transition-state theory on rev-vdW-DF2//r²SCAN+rVV10 run on Si(111), with one H on each top Si atom, etch step (*Si)SiF3 + HF(g) + NH3(g) → *SiH + NH3(g) + SiF4(g) (HF breaking the last Si-Si back bond, with NH3 as the proton's relay; once the site has reacted with 2 HF), 1.15 nm² cell (remark: r2SCAN+rVV10 missed its lab check on barriers) finished: log10 of the rate constant of crossing the barrier in s⁻¹ (from the adsorbed state, 25 °C) = 1.7, log10 of the rate constant of crossing the barrier in s⁻¹ (from the adsorbed state, 250 °C) = 5.3, log10 of the rate constant of crossing the barrier in s⁻¹ (from the adsorbed state, 600 °C) = 7.2
r2SCAN meta-GGA run on amorphous multicomponent oxide with In, Ga and Zn cations in a mole ratio of 5:1:3, O atom (bonded to 2 In and 1 Zn; 3.91 Å from the defect) at interstitial H (charge -1; as H on metal; nearest metals In at 1.8 Å, Ga at 2.0 Å, Ga at 2.6 Å, Zn at 2.8 Å and In at 3.4 Å) (remark: such values missed their lab check; a learned potential made the glass; usually not the lowest form at this charge) finished: quadrupole coupling C_Q of ¹⁷O = 3.73 MHz, field-gradient asymmetry η = 0.78
optB86b-vdW run on parallel bilayer of WS2 on MoS2 in AbA AbA stacking, sites lettered from the bottom, anions in capitals, strained to a common lattice (remark: not checked against measurements) finished: electrostatic potential step (vacuum above minus below) = 15.3 mV
r²SCAN on r²SCAN+rVV10 geometries run on bare monoclinic ZrO2(-111), surface Zr atom (bonded to 6 O, and to F and C of the adsorbate; 1.2 Å below the adsorbate-free surface's top heavy atom) beside reacted hexafluorobutadiene (split into C4F4 (on O and Zr) and 2 × F (on Zr)), coverage 0.75 per nm² (remark: other products may be lower) finished: Bader charge of Zr (ground state) = 2.64 e, Bader charge of Zr (with the core hole, counting its charge) = 2.67 e
PBEsol ΔSCF on r²SCAN+rVV10 geometries run on clean W(110), C atom (in C6H6N; bonded to H and 2 C, and to W of the surface; C-C 1.43 to 1.46 Å, C-surface W 2.49 Å) of the adsorbed product of the step aniline → NHPh* + H* (aniline dissociates at a bond to H), coverage 0.88 per nm² (remark: its lab check passed, but had no case like this; the product may have lower forms) finished: core-level C 1s binding energy (from the Fermi level, calibrated to one measured line) = 284.60 eV
r2SCAN meta-GGA run on amorphous Ga-Zn-O with Ga:Zn = 2:1, Ga atom (bonded to 4 O and 1 H; to 4 O without the defect; 2.13 Å from the defect) at interstitial H (charge -1; as H on metal; nearest metals Ga at 1.6 Å, Ga at 2.1 Å, Ga at 2.9 Å, Zn at 3.1 Å and Zn at 3.2 Å) (remark: such values missed their lab check; a learned potential made the glass; usually not the lowest form at this charge; includes a lasting rearrangement of the glass) finished: quadrupole coupling C_Q of ⁷¹Ga = -24.6 MHz, field-gradient asymmetry η = 0.67
DD-PBE0 on HSE06 geometries run on monoclinic HfO2 in P2_1/c, #14, Ni_i center, charge -1, spin 1/2, about C1 symmetry, nucleus: Ni with 3 O at 1.94 to 2.14 Å and 5 Hf at 2.56 to 2.71 Å, part of the defect and with the most spin (remark: this charge is never the stable one) finished: net spin on the atom (in its Voronoi cell) = 0.630 electrons
PBE0-D3(BJ) run on gaseous Cr(C6H6)2 finished: dipole moment = 0.00 D, HOMO energy = -4.62 eV, calculated HOMO-LUMO gap = 4.39 eV, zero-point energy = 540.4 kJ/mol, standard entropy at 298 K = 377 J/(mol K), harmonic wavenumber of the strongest infrared band = 478 cm-1
transition-state theory on rev-vdW-DF2 on r²SCAN+rVV10 geometries run on a-SiN:H with 20 at.% H (Si44N62H26 model), one triplet O2 molecule (remark: not checked against measurements; the glass is a bond-switching model; the search can miss sites where the gas takes an electron or reacts; for the intact gas, which may also react with the glass; may be too low, as a cell with no path isn't counted; uncertain by an order of magnitude or more; a real film may be far more permeable; in some cells the gas is partly an ion, which semilocal DFT favours, or some of the gas's spin passes to the glass) finished: log10 of the permeability in mol/(m s Pa) (dilute gas, 25 °C, median over 4 cells) = -47.2, log10 of the permeability in mol/(m s Pa) (dilute gas, 200 °C, median over 4 cells) = -35.6, log10 of the permeability in mol/(m s Pa) (dilute gas, 400 °C, median over 4 cells) = -29.6
harmonic transition-state theory on r²SCAN+rVV10//rev-vdW-DF2 run on the reaction CH3NH* → CH3* + NH* on Al/Rh-terminated RhAl(110) (remark: the same calculation in rev-vdW-DF2 missed its lab check on barriers) finished: log10 of the forward rate constant in s⁻¹ (200 °C) = -3.8, log10 of the forward rate constant in s⁻¹ (300 °C) = -0.8, log10 of the forward rate constant in s⁻¹ (400 °C) = 1.3, log10 of the backward rate constant in s⁻¹ (300 °C, per site at unit coverages) = -4.7
B2GP-PLYP-D3(BJ)//ωB97X-D3(BJ) run on gaseous RuMeF, name: fluoro(methyl)ruthenium (remark: not checked against measurements) finished: adiabatic ionization energy = 8.50 eV, vertical electron affinity = 1.73 eV
DFT (PBEsol) run on Al/Ta co-substituted anatase TiO2 with 1 Al and 1 Ta on the Ti sublattice per 8 f.u., lowest arrangement found, stress-free, space group P-42m, the ideal anatase cell's axes a ≤ b, single domain at 0 K and fixed strain (remark: the same calculation in r2SCAN+rVV10 missed its lab check) finished: permittivity between fields of ±1 MV/cm (along b) = 46.7, polarization induced by 1 MV/cm (along b) = 4.05 μC/cm², energy density stored at 1 MV/cm (along b) = 2.01 J/cm³
r2SCAN meta-GGA run on F at the coincidence interface of Cu(111) with N-terminated TiN(111), most stable site, one solute atom per 0.66 nm², matched at 4:3 surface cells, rotated by 30°, TiN strained by -2.4% and -2.4% (remark: an idealized interface, with no sites tried inside the TiN) finished: shortest F-Cu distance from the solute = 2.09 Å, shortest F-N distance from the solute = 2.70 Å, Bader charge of the F solute = -0.75 e, Voronoi volume of the F solute = 11.1 Å³
HSE06 hybrid DFT run on N vacancy near the SiO2/GaN interface, polar faces of GaN, 5.9 Å into the GaN from interface 2, the N face, (000-1), of GaN against SiO2, at a site bonded to 4 Ga (remark: one site in one model) finished: net spin moment (charge state -1) = 0.00 μB, shortest distance across the vacancy, Ga-Ga (charge state -1) = 2.63 Å
r²SCAN on HSE06 geometries run on InGaZnO4 in P2/m, #10, F_i center, Ga and Zn ordered in rows, charge 0, spin 1/2, about Cs symmetry, nucleus: Ga with 5 O at 1.94 to 2.11 Å and 1 F at 2.03 Å, 4.26 Å from the atom with the most spin finished: quadrupole coupling eQVzz/h of ⁶⁹Ga = 6.03 MHz, net spin on the atom (in its Voronoi cell) = 0.000 electrons
CCSD(T)//ωB97X-D3(BJ) run on gas-phase electron-impact dissociative ionization CH2Br + e⁻ → H⁺ + CHBr + 2e⁻ (remark: not checked against measurements; a ground state's spin is unsure; spin-contaminated) finished: thermochemical threshold energy at 0 K = 17.95 eV
rev-vdW-DF2//r²SCAN+rVV10 run on fluorinated rutile SnO2(110) (9.3 F/nm²), reaction Sn* + 4 F* + 2 H2(g) → Sn vacancy + SnH2F2(g) + 2 HF(g) at a top Sn atom (originally bonded to 5 O and 1 F), 1.29 nm² cell (remark: r2SCAN+rVV10 missed its lab check on which materials etch; sensitive to the slab's thickness) finished: overall reaction energy per atom removed = 5.13 eV
r2SCAN meta-GGA run on Al-doped Σ5 (310)[001] symmetric tilt grain boundary in fcc Rh, 1.09 solute atoms per nm² (remark: this method missed its lab check) finished: segregation energy from its most stable site in bulk Rh (negative if bound) (most stable site) = -0.15 eV
B3LYP-D4/C-PCM run on intermediate in the aqueous cleavage of the Si-N bond of Si(OSiH3)3-NHSiH3 (a cluster model of silicon oxynitride) by acid hydrolysis with H3O⁺, 3 further explicit waters, etchant at 1 mol/L, associative path; at this point: adduct finished: Si-N distance (bond to the leaving group) = 1.968 Å
r²SCAN+rVV10 run on gallium-doped Al0.75Sc0.25N, hexagonal BN-like polymorph with planarity enforced, 16.7% cation-site doping, clamped to the wurtzite phase's (0001) plane at -3% biaxial strain, one quasi-random Al28Sc12Ga8N48 cell finished: effective coordination number of N = 3.1, mean bond length of N = 1.812 Å
rev-vdW-DF2 run on reaction Ru(dmbd)(CO)3(g) + 3 HCHO(g) → Ru(s) + CH3CCH(g) + 3 C2H4(g) + 3 CO2(g), dmbd: 2,3-dimethylbutadiene (remark: this method missed its lab check, putting depositions too far uphill) finished: electronic reaction energy = -0.37 eV, reaction free energy with each gas at 1 bar (200 °C) = -2.35 eV, reaction free energy with each gas at 1 bar (300 °C) = -2.76 eV, reaction free energy with each gas at 1 bar (400 °C) = -3.15 eV
ωB97M-V//ωB97X-D3(BJ) run on gas-phase dissociative electron attachment e⁻ + BEtCl2 → BEtCl + Cl⁻ (remark: not checked against measurements) finished: thermochemical threshold energy at 0 K = 1.73 eV
scalar-relativistic r²SCAN run on isolated neutral Tc–Sn diatomic system, lowest electronic state found, the interaction energy over the bare nuclei's repulsion (remark: not checked against measurements) finished: screening function (0.35 Å apart) = 0.0954, screening function (0.4 Å apart) = 0.0748, screening function (0.45 Å apart) = 0.0604, screening function (0.5 Å apart) = 0.0497, screening function (0.6 Å apart) = 0.0342, screening function (0.7 Å apart) = 0.0230
ωB97M-V/SMD//B3LYP-D4 run on fourth transition state in the aqueous cleavage of the Hf-O bond of Hf(OH)3-OZr(OH)3 (a cluster model of doped or mixed HfO2) by H3PO4, 3 further explicit waters, etchant at 1 mol/L, a path on which the metal first binds the new group; at this point: 2 H transfers finished: Hf-O Wiberg bond order (bond to the leaving group) = 0.30, intrinsic atomic orbital charge on the central Hf = 1.72 e, intrinsic atomic orbital charge on the leaving O = -0.75 e